According to ωB97M-V/SMD//B3LYP-D4, the aqueous cleavage of the Zn-O bond of Zn(OH)(H2O)2-OSn(OH)3 (a cluster model of an oxide of In, Ga, Zn or Sn, such as IGZO or ITO) by H2O2 (keeping its O-O bond) (3 further explicit waters, etchant at 1 mol/L, a path on which the metal first binds the new group) (remark: this method missed its lab check; the metal has fewer neighbors than in many solids, so may react far more easily than its film; the metal may hold too few waters; ωB97M-V's barriers on metals are below measured ones; forms with a further bridge, which can be much lower, were left out) has a Gibbs energy barrier at 25 °C (largest rise from the reactants or any minimum reached first) of 35.7 kJ/mol and a log10 of the Eyring rate per bond in s⁻¹ (25 °C, 1 mol/L of etchant) of 6.5.

At the PBE0-D3(BJ)/SMD//B3LYP-D4 level, the aqueous cleavage of the Si-N bond of SiF2-NH in the ring SiF2NH(SiH2NH)3 (a cluster model of silicon nitride) by OH⁻ (3 further explicit waters, etchant at 1 mol/L, an alternative to the lowest path found, associative path) (remark: this method missed its lab check; ωB97M-V's Si-N barriers are far below those from measured etch rates) shows a Gibbs energy barrier at 25 °C (largest rise from the reactants or any minimum reached first) of 58.3 kJ/mol.

According to DLPNO-CCSD(T)/CBS//B3LYP-D4 plus ωB97M-V/SMD solvation, the aqueous cleavage of the Si-H bond of SiH(OH)2-H by F⁻ (3 further explicit waters, etchant at 1 mol/L, associative path) (remark: this method missed its lab check) has a Gibbs energy barrier at 25 °C (largest rise from the reactants or any minimum reached first) of 81.4 kJ/mol and a log10 of the Eyring rate per bond in s⁻¹ (25 °C, 1 mol/L of etchant) of -1.5.

According to PBE0-D3(BJ)/SMD//B3LYP-D4, H₃PO₄-assisted hydrolysis of the Si–Ge bond in the SiGe cluster model Si(OH)₃-GeH₃ in aqueous solution (3 further explicit waters, etchant at 1 mol/L, an alternative to the lowest path found, associative path) (remark: this method missed its lab check; ωB97M-V's barriers for Ge and SiGe are far above those from measured etch rates) has a Gibbs energy barrier at 25 °C (largest rise from the reactants or any minimum reached first) of 92.4 kJ/mol.

At the ωB97M-V/C-PCM//B3LYP-D4 level, aqueous hydrolysis, with H₃PO₄ assisting, of the Si-O bond joining SiH(CH₃)₂ and OSiH₃ in a silylated-oxide or low-k-film cluster model (3 further explicit waters, etchant at 1 mol/L, associative path) (remark: this method missed its lab check) shows a Gibbs energy barrier at 25 °C (largest rise from the reactants or any minimum reached first) of 106.5 kJ/mol and a log10 of the Eyring rate per bond in s⁻¹ (25 °C, 1 mol/L of etchant) of -5.9.

At the r²SCAN-D4/SMD//B3LYP-D4 level, the oxidative attack of aqueous H₂O₂, accompanied by the H₃O⁺ ion, on the Ga–P bond of the Ga(OH)₂(H₂O)-PH₂ cluster representing GaP (3 further explicit waters, etchant at 1 mol/L, its parts already together, multistep oxidation) (remark: this method missed its lab check; the metal has fewer neighbors than in many solids, so may react far more easily than its film; the metal may hold too few waters; ωB97M-V's barriers on metals are below measured ones) shows a Gibbs energy barrier at 25 °C (largest rise from the reactants or any minimum reached first) of 45.4 kJ/mol and a log10 of the Eyring rate per bond in s⁻¹ (25 °C, 1 mol/L of preassociated etchant) of 4.8.

According to r²SCAN-D4/SMD//B3LYP-D4, H2O attack and B-N bond breaking in B(NH₂)₂-NHB(NH₂)₂ (cluster representing boron nitride), in water (3 further explicit waters, in pure water, an alternative to the lowest path found, associative path) (remark: this method missed its lab check) has a Gibbs energy barrier at 25 °C (largest rise from the reactants or any minimum reached first) of 89.2 kJ/mol.

According to ωB97M-V/C-PCM//B3LYP-D4, aqueous-phase Si–N bond scission by F⁻/NH₄⁺ in the SiN_x model cluster Si(NHSiH₃)₂(OH)-NHSiH₃ (3 further explicit waters, etchant at 1 mol/L, its parts already together, an alternative to the lowest path found, associative path) (remark: this method missed its lab check; ωB97M-V's Si-N barriers are far below those from measured etch rates) has a Gibbs energy barrier at 25 °C (largest rise from the reactants or any minimum reached first) of 51.1 kJ/mol.

According to PBE0-D3(BJ)/SMD//B3LYP-D4, F⁻-mediated splitting of TiF₃-OTi(OH)₃ (TiO₂ model cluster) at its Ti–O bond under aqueous conditions (3 further explicit waters, etchant at 1 mol/L, a path on which the metal first binds the new group) (remark: this method missed its lab check; the metal has fewer neighbors than in many solids, so may react far more easily than its film; the metal may hold too few waters; ωB97M-V's barriers on metals are below measured ones; forms with a further bridge, which can be much lower, were left out) has a Gibbs energy barrier at 25 °C (largest rise from the reactants or any minimum reached first) of 36.8 kJ/mol and a log10 of the Eyring rate per bond in s⁻¹ (25 °C, 1 mol/L of etchant) of 6.4.

According to LC-ωPBE-D3(BJ)/SMD//B3LYP-D4, the aqueous oxidation of the Si-H bond of SiH2(SiH3)-H (a cluster model of silicon) by H2O2 with NH3 (3 further explicit waters, etchant at 1 mol/L, its parts already together, an alternative to the lowest path found, one-step oxidation) (remark: this method missed its lab check) has a Gibbs energy barrier at 25 °C (largest rise from the reactants or any minimum reached first) of 134.7 kJ/mol.

At the ωB97M-V/C-PCM//B3LYP-D4 level, the attack of H₃PO₄ on SiF₃-OZr(OH)₃ (a cluster representing zirconium silicate) that breaks the Si–O bond in water (3 further explicit waters, etchant at 1 mol/L, associative path) (remark: this method missed its lab check; rough, as its top isn't a saddle; the metal has fewer neighbors than in many solids, so may react far more easily than its film; the metal may hold too few waters; forms with a further bridge, which can be much lower, were left out) shows a Gibbs energy barrier at 25 °C (largest rise from the reactants or any minimum reached first) of 61.6 kJ/mol and a log10 of the Eyring rate per bond in s⁻¹ (25 °C, 1 mol/L of etchant) of 2.0.

At the ωB97M-V/C-PCM//B3LYP-D4 level, aqueous-phase HCl attack cleaving the Zr–N linkage of the Zr(OH)₃-NHZr(OH)₃ cluster representing an oxidized zirconium nitride surface (3 further explicit waters, etchant at 1 mol/L, its parts already together, a path on which the metal first binds the new group) (remark: this method missed its lab check; the metal has fewer neighbors than in many solids, so may react far more easily than its film; the metal may hold too few waters; ωB97M-V's barriers on metals are below measured ones; forms with a further bridge, which can be much lower, were left out) shows a Gibbs energy barrier at 25 °C (largest rise from the reactants or any minimum reached first) of 56.0 kJ/mol and a log10 of the Eyring rate per bond in s⁻¹ (25 °C, 1 mol/L of preassociated etchant) of 3.0.

At the ωB97M-V/C-PCM//B3LYP-D4 level, Si-O bond breaking by H₃PO₄(aq) in SiO₂ modeled as a SiF₃-OSiH₃ cluster (1 further explicit water, etchant at 1 mol/L, an alternative to the lowest path found, associative path) (remark: this method missed its lab check) shows a Gibbs energy barrier at 25 °C (largest rise from the reactants or any minimum reached first) of 58.1 kJ/mol.

At the ωB97M-V/C-PCM//B3LYP-D4 level, H₃O⁺-assisted hydrolysis of Si(OH)₃–CH₃ (a cluster mimicking low-k organosilica) at the Si–C bond in water (6 further explicit waters, etchant at 1 mol/L, dissociative path) (remark: this method missed its lab check; probably too high, as the hydronium must stay beside the bond) shows a Gibbs energy barrier at 25 °C (largest rise from the reactants or any minimum reached first) of 173.9 kJ/mol and a log10 of the Eyring rate per bond in s⁻¹ (25 °C, 1 mol/L of etchant) of -17.7.

At the PBE0-D3(BJ)/SMD//B3LYP-D4 level, the aqueous cleavage of the Si-N bond of Si(NH2)(OH)2-NHSiH3 (a cluster model of silicon nitride) by HF with HCl (3 further explicit waters, etchant at 1 mol/L, its parts already together, associative path) (remark: this method missed its lab check; probably overstates the barrier, as another protonated group would leave first; rough, as its top isn't a saddle; ωB97M-V's Si-N barriers are far below those from measured etch rates) shows a Gibbs energy barrier at 25 °C (largest rise from the reactants or any minimum reached first) of 21.1 kJ/mol and a log10 of the Eyring rate per bond in s⁻¹ (25 °C, 1 mol/L of preassociated etchant) of 9.1.

At the ωB97M-V/SMD//B3LYP-D4 level, the aqueous cleavage of the Si-Si bond of SiF3-SiF3 (a cluster model of silicon) by HF2⁻ (3 further explicit waters, etchant at 1 mol/L, associative path) (remark: this method missed its lab check) shows a Gibbs energy barrier at 25 °C (largest rise from the reactants or any minimum reached first) of 35.0 kJ/mol and a log10 of the Eyring rate per bond in s⁻¹ (25 °C, 1 mol/L of etchant) of 6.7.

According to LC-ωPBE-D3(BJ)/SMD//B3LYP-D4, the aqueous cleavage of the Ge-O bond of Ge(GeH3)(OH)2-OGeH3 (a cluster model of germanium's native oxide) by H2O2 (keeping its O-O bond) (3 further explicit waters, etchant at 1 mol/L, an alternative to the lowest path found, associative path) (remark: this method missed its lab check) has a Gibbs energy barrier at 25 °C (largest rise from the reactants or any minimum reached first) of 88.8 kJ/mol.

According to PBE0-D3(BJ)/SMD//B3LYP-D4, the HF-driven Si-O bond-breaking step of Si(CH₃)₂-O within the low-k organosilicate model ring Si(CH₃)₂O(SiH₂O), in water (3 further explicit waters, etchant at 1 mol/L, associative path) (remark: this method missed its lab check; a structure keeps a stray imaginary mode) has a Gibbs energy barrier at 25 °C (largest rise from the reactants or any minimum reached first) of 38.2 kJ/mol and a log10 of the Eyring rate per bond in s⁻¹ (25 °C, 1 mol/L of etchant) of 6.1.

At the DLPNO-CCSD(T)/CBS//B3LYP-D4 plus ωB97M-V/SMD solvation level, the aqueous reaction SiF₂NH(SiH₂NH) (ring cluster model of silicon nitride) + HF₂⁻ with Si–N cleavage at SiF₂-NH (3 further explicit waters, etchant at 1 mol/L, an alternative to the lowest path found, associative path) (remark: this method missed its lab check; ωB97M-V's Si-N barriers are far below those from measured etch rates) shows a Gibbs energy barrier at 25 °C (largest rise from the reactants or any minimum reached first) of 29.6 kJ/mol.

At the LC-ωPBE-D3(BJ)/SMD//B3LYP-D4 level, F⁻-mediated splitting of SiH₂(OH)-Ge(SiH₃)₃ (SiGe model cluster) at its Si–Ge bond under aqueous conditions (3 further explicit waters, etchant at 1 mol/L, associative path) (remark: this method missed its lab check; ωB97M-V's barriers for Ge and SiGe are far above those from measured etch rates) shows a Gibbs energy barrier at 25 °C (largest rise from the reactants or any minimum reached first) of 42.5 kJ/mol and a log10 of the Eyring rate per bond in s⁻¹ (25 °C, 1 mol/L of etchant) of 5.3.

At the ωB97M-V/SMD//B3LYP-D4 level, the aqueous cleavage of the Si-O bond of Si(CH=CH2)(CH3)2-OSiH3 (a cluster model of a silylated oxide or low-k film) by HF (3 further explicit waters, etchant at 1 mol/L, associative path) (remark: this method missed its lab check) shows a Gibbs energy barrier at 25 °C (largest rise from the reactants or any minimum reached first) of 98.5 kJ/mol, a log10 of the Eyring rate per bond in s⁻¹ (25 °C, 1 mol/L of etchant) of -4.5 and a log10 of the second-order Eyring rate constant per bond in L mol⁻¹ s⁻¹ (25 °C, dilute limit) of -4.5.

According to LC-ωPBE-D3(BJ)/SMD//B3LYP-D4, wet-chemical scission of the organosilicate low-k model compound Si(CH₃)(OH)₂–OSi(OH)₃ at its Si–O bond by OH⁻ plus N(CH₃)₄⁺ in aqueous medium (3 further explicit waters, etchant at 1 mol/L, its parts already together, associative path) (remark: this method missed its lab check) has a Gibbs energy barrier at 25 °C (largest rise from the reactants or any minimum reached first) of 71.2 kJ/mol and a log10 of the Eyring rate per bond in s⁻¹ (25 °C, 1 mol/L of preassociated etchant) of 0.3.

At the r²SCAN-D4/SMD//B3LYP-D4 level, the aqueous reaction Si(NH₂)₂NH(SiH₂NH)₃ (ring cluster model of silicon nitride) + HF₂⁻ with Si–N cleavage at Si(NH₂)₂-NH (3 further explicit waters, etchant at 1 mol/L, associative path) (remark: this method missed its lab check; probably overstates the barrier, as another protonated group would leave first; ωB97M-V's Si-N barriers are far below those from measured etch rates) shows a Gibbs energy barrier at 25 °C (largest rise from the reactants or any minimum reached first) of 53.4 kJ/mol and a log10 of the Eyring rate per bond in s⁻¹ (25 °C, 1 mol/L of etchant) of 3.4.

According to ωB97M-V/SMD//B3LYP-D4, Si–Si bond oxidation by H₂SO₅ in water at a SiF₂-Si edge site of the H-capped Si10 cage cluster modeling Si(100) (3 further explicit waters, etchant at 1 mol/L, its parts already together, multistep oxidation) (remark: this method missed its lab check) has a Gibbs energy barrier at 25 °C (largest rise from the reactants or any minimum reached first) of 82.0 kJ/mol and a log10 of the Eyring rate per bond in s⁻¹ (25 °C, 1 mol/L of preassociated etchant) of -1.6.

At the ωB97M-V/C-PCM//B3LYP-D4 level, the aqueous cleavage of the Ti-N bond of Ti(OOH)(OH)2-NHTi(OH)3 (a cluster model of titanium nitride in peroxide) by acid hydrolysis with H3O⁺ (3 further explicit waters, etchant at 1 mol/L, hydrolysis) (remark: this method missed its lab check; the metal has fewer neighbors than in many solids, so may react far more easily than its film; the metal may hold too few waters; ωB97M-V's barriers on metals are below measured ones; forms with a further bridge, which can be much lower, were left out) shows a Gibbs energy barrier at 25 °C (largest rise from the reactants or any minimum reached first) of 15.9 kJ/mol and a log10 of the Eyring rate per bond in s⁻¹ (25 °C, 1 mol/L of etchant) of 10.0.

According to ωB97M-V/C-PCM//B3LYP-D4, the cleavage of the Hf–O bond of the hafnium silicate cluster model HfF₃-OSi(OH)₃ by HF₂⁻ in water (3 further explicit waters, etchant at 1 mol/L, an alternative to the lowest path found, a path on which the metal first binds the new group) (remark: this method missed its lab check; the metal has fewer neighbors than in many solids, so may react far more easily than its film; the metal may hold too few waters; ωB97M-V's barriers on metals are below measured ones; forms with a further bridge, which can be much lower, were left out) has a Gibbs energy barrier at 25 °C (largest rise from the reactants or any minimum reached first) of 39.7 kJ/mol.

At the PBE0-D3(BJ)/SMD//B3LYP-D4 level, the oxidation of the Si-Si bond in the silicon cluster model Si(SiH₃)₂(OH)-SiH₃ by H₂O₂ in aqueous solution (1 further explicit water, etchant at 1 mol/L, an alternative to the lowest path found, one-step oxidation) (remark: this method missed its lab check) shows a Gibbs energy barrier at 25 °C (largest rise from the reactants or any minimum reached first) of 132.6 kJ/mol.

At the PBE0-D3(BJ)/SMD//B3LYP-D4 level, aqueous-phase Si–O bond cleavage by H2O, aided by H₃PO₄, in the SiO_xN_y model cluster SiF₃-OSi(NH₂)₃ (3 further explicit waters, etchant at 1 mol/L, associative path) (remark: this method missed its lab check; another of the molecules may react from a side branch more easily) shows a Gibbs energy barrier at 25 °C (largest rise from the reactants or any minimum reached first, even off the path) of 40.6 kJ/mol and a log10 of the Eyring rate per bond in s⁻¹ (25 °C, 1 mol/L of etchant) of 5.7.

According to ωB97M-V/SMD//B3LYP-D4, the oxidation of the Si-Si bond in the silicon cluster model Si(OH)₃-SiH₂F by H₂O₂ in aqueous solution (3 further explicit waters, etchant at 1 mol/L, multistep oxidation) (remark: this method missed its lab check) has a Gibbs energy barrier at 25 °C (largest rise from the reactants or any minimum reached first) of 65.6 kJ/mol, a log10 of the Eyring rate per bond in s⁻¹ (25 °C, 1 mol/L of etchant) of 1.3 and a log10 of the second-order Eyring rate constant per bond in L mol⁻¹ s⁻¹ (25 °C, dilute limit) of 1.3.

According to LC-ωPBE-D3(BJ)/SMD//B3LYP-D4, the aqueous cleavage of the Ge-Si bond of Ge(SiH3)(OH)2-SiH3 (a cluster model of SiGe) by OH⁻ (6 further explicit waters, etchant at 1 mol/L, associative path) (remark: this method missed its lab check; ωB97M-V's barriers for Ge and SiGe are far above those from measured etch rates) has a Gibbs energy barrier at 25 °C (largest rise from the reactants or any minimum reached first) of 85.4 kJ/mol and a log10 of the Eyring rate per bond in s⁻¹ (25 °C, 1 mol/L of etchant) of -2.2.

According to ωB97M-V/C-PCM//B3LYP-D4, the breaking of the silicon-silicon bond in SiH(SiH₃)₂-SiH₃ (a molecular model of silicon) by the HF₂⁻ ion in water (no further explicit waters, etchant at 1 mol/L, an alternative to the lowest path found, associative path) (remark: this method missed its lab check; with so few waters the barrier may be far off) has a Gibbs energy barrier at 25 °C (largest rise from the reactants or any minimum reached first) of 89.5 kJ/mol.

According to LC-ωPBE-D3(BJ)/SMD//B3LYP-D4, aqueous-phase rupture of the Zr–N linkage in ZrF₃-NH₂, a molecular model of surface-oxidised zirconium nitride, by H₂O₂ whose O–O bond stays unbroken (3 further explicit waters, etchant at 1 mol/L, a path on which the metal first binds the new group) (remark: this method missed its lab check; the metal has fewer neighbors than in many solids, so may react far more easily than its film; the metal may hold too few waters; ωB97M-V's barriers on metals are below measured ones) has a Gibbs energy barrier at 25 °C (largest rise from the reactants or any minimum reached first) of 55.5 kJ/mol and a log10 of the Eyring rate per bond in s⁻¹ (25 °C, 1 mol/L of etchant) of 3.1.